Task: estimate the MS-B86bl result for Mo2Cr3Fe (R-3m).
Answer: DOS near EF (about ±0.2 eV) 1.324 states/eV per atom

Q: What does WC give for VTi3 (Cmcm)?
A: The DOS near EF (about ±0.2 eV) is 1.234 states/eV per atom.

Task: estimate the DFT-LDA result for CdI2-type SiS2 (P-3m1) ((0001) in-plane biaxial strain of +1.5%).
Answer: lowest optical-branch frequency at the BZ center (negative for an imaginary mode) 234.3 cm⁻¹

Q: What does DFT (r2SCAN) give for ZnRh2Si (P4/mmm)?
A: The resistivity–mean free path product in the basal plane is 18.23 10⁻¹⁶ Ω m² and the ρ0λ along c is 8.990 10⁻¹⁶ Ω m².